Simulation summary

With SCAN, we obtain for Si substituting for C in C [Fd-3m] (1 in 54) (remark: doubtful: it includes the strain energy of another functional's geometry) a ΔE_sub of 4.36 eV. Calculations on a P(S) center (site 1 of 4) in S1 Se1 W1 [P3m1] (substitution level 1/16) with PBE+D3(BJ) yield a ΔE_sub of 1.64 eV. Calculations on a Sr(K) center in K1 O3 Pd2 [R3̄m] (substitution level 1/8) with r²SCAN+rVV10 (remark: doubtful: it includes the strain energy of another functional's geometry) yield a ΔE_sub of -1.91 eV. With MACE-MPA-0 (machine-learned potential), we obtain for Bi substituting for Se in K2Se [I4/mmm] (under +1.5% of biaxial strain in the (001) plane, 1 in 8) (remark: doubtful) a ΔE_sub of 2.86 eV. With AM05, we obtain for a Bi(Hg) center in Hg2 Mn1 S3 [I4̄m2] (substitution level 1/8) (remark: doubtful: it includes the strain energy of another functional's geometry) a ΔE_sub of 1.18 eV. Calculations on a Cr(Mo) center (next to 6 Se) in Mo1 Se1 Te1 [P6̄m2] (substitution level 1/8) with rev-vdW-DF2 (remark: doubtful) yield a ΔE_sub of 0.88 eV. With DFT-LDA, we obtain for a Pb(Sb) center in La2 Sb1 [I4/mmm] (substitution level 1/10) a ΔE_sub of 1.29 eV. Calculations on an Al(Ge) center in Ge1 Si1 W1 [Pmmn] (substitution level 1/8) with PET-OMAD-S (machine-learned potential) yield a ΔE_sub of -0.47 eV. Calculations on a Sn(As) center in ordered Ru₂As₀.₅P₀.₅ [P4mm] (substitution level 1/4) with DFT (PBEsol) yield a ΔE_sub of 1.01 eV. With PET-OMat-S (machine-learned potential), we obtain for a P(S) center in a sheet of S1 Se1 Zr1 (substitution level 1/12) a ΔE_sub of 2.14 eV. Calculations on a C(As) center in As1 Li4 P3 Zn4 [P4̄3m] (substitution level 1/4) with PBEsol+D3 (remark: doubtful) yield a ΔE_sub of 2.75 eV. With MACE-MPA-0 (machine-learned potential), we obtain for a Fe(Ni) center in Al3 Cu1 Ni1 Pt1 [R3m] (substitution level 1/4) a ΔE_sub of 0.39 eV. With PBE+D3(BJ), we obtain for a Hf(Zr) center (site 2 of 2) in S1 Se3 Sn1 Zr1 [Cm] (substitution level 1/6) a ΔE_sub of -0.04 eV. Calculations on a Cd(Na) center (3-fold site) in anticotunnite Na₂S (substitution level 1/16) with revPBE (remark: doubtful: it includes the strain energy of another functional's geometry) yield a ΔE_sub of 1.90 eV. Calculations on a Ga(Sn) center in beta-Sn₃N₄ (substitution level 1/12) with DFT (PBEsol) (remark: doubtful: the cell isn't fully relaxed) yield a ΔE_sub of 0.27 eV. With DFT-LDA, we obtain for a Pb(Sb) center in α-Cs₃Sb₂Cl₉ [P321] (substitution level 1/4) a ΔE_sub of 0.10 eV. With PET-OMAD-S (machine-learned potential), we obtain for a K(Cs) center in Cs1 Hg2 [Fd3̄m] (substitution level 1/8) a ΔE_sub of -0.05 eV. Calculations on a Cd(In) center (site 2 of 4) in As4 In7 Sb3 [P1] (substitution level 1/14) with PET-MAD-S 1.6 (machine-learned potential) yield a ΔE_sub of 0.60 eV. With DFT (PBE), we obtain for Mg substituting for Sr in cubic SrTiO3 [Pm-3m] (1 in 8) (remark: doubtful: it includes the strain energy of another functional's geometry) a ΔE_sub of 3.36 eV. Calculations on Hf substituting for Ta in C15 TaV2 [Fd-3m] (1 in 8) with DFT (PBEsol) yield a ΔE_sub of 0.52 eV. Calculations on a Sb(Te) center (site 1 of 2) in S1 Se1 Te2 W2 [P3m1] (substitution level 1/8) with r²SCAN+rVV10 yield a ΔE_sub of 1.02 eV. With DFT (PBEsol), we obtain for a Sn(Nb) center in F6 K1 Nb1 [P4₂/mcm] (substitution level 1/4) (remark: doubtful: it includes the strain energy of another functional's geometry) a ΔE_sub of 7.75 eV. Calculations on a Hf(Ta) center in C2 Nb1 Ta2 [R3̄m] (substitution level 1/14) with PET-OMat-S (machine-learned potential) yield a ΔE_sub of -0.17 eV. Calculations on a Cl(Se) center in Cd1 Se1 Sn2 Te2 [P3m1] (substitution level 1/4) with PET-MAD-S 1.6 (machine-learned potential) yield a ΔE_sub of -0.51 eV. With PET-MAD-S 1.6 (machine-learned potential), we obtain for a B(C) center in C1 Ge1 Si4 [Cm] (substitution level 1/6) a ΔE_sub of -0.63 eV. Calculations on an Au(Li) center in Li1 Sb1 [P4/mmm] (substitution level 1/16) with PET-OMAD-S (machine-learned potential) yield a ΔE_sub of 1.29 eV. Calculations on a C(N) center (site 1 of 2) in beta-Ge₃N₄ [P6₃/m] (substitution level 1/16) with rev-vdW-DF2 (remark: doubtful: it includes the strain energy of another functional's geometry) yield a ΔE_sub of 2.67 eV. Calculations on a P(Se) center (site 3 of 3) in a sheet of ordered Sb₂Se₁.₅Te₁.₅ (substitution level 1/6) with PET-OMat-S (machine-learned potential) yield a ΔE_sub of 1.12 eV. With PET-OMat-S (machine-learned potential), we obtain for Ti substituting for Zr (site 2 of 2) in HfZr3O8 [Amm2] (1 in 6) a ΔE_sub of 1.44 eV. With rev-vdW-DF2, we obtain for an Al(Hf) center in Hf1 S4 Sn1 [P3̄m1] (substitution level 1/4) a ΔE_sub of 3.15 eV. With DFT (PBE), we obtain for Se substituting for As (next to 3 Ga and 1 In) in In3GaP2As2 [R3m] (1 in 8) a ΔE_sub of -0.01 eV. With r²SCAN+rVV10, we obtain for a Ge(B) center in calcite-type GaBO₃ (substitution level 1/8) a ΔE_sub of 5.68 eV.